Computed values

formula  symmetry  system  functional  remark  result
TaMnTe₂  P2₁/c  2D sheet, 1L  r2SCAN+D3(BJ)  doubtful  energy of cleavage -0.3 J m⁻²
Sn₂GeSiO₈  P2/m  neutral silicon vacancy, cell size N_atoms = 48  DFT (PBEsol)  doubtful: the moment doesn't fit the electron count, so bands are partly filled on this k-mesh  net spin magnetization integrated over the cell 3.889 μB; largest on-site spin moment 0.471 μB
Ti₂SnPtS₈  P3m1  neutral antisite platinum on the titanium sublattice (site 1 of 2), 36-atom simulation cell, with respect to the elemental phases  HSE06 hybrid DFT  doubtful: it includes the strain energy of another functional's geometry  defect formation enthalpy ΔHf 3.5 eV
TiVC  I4₁md  (110) surface, 6.4 Å slab  r2SCAN meta-GGA  -  mean density of states in a window of roughly ±0.2 eV centred on EF 0.818 states/eV per atom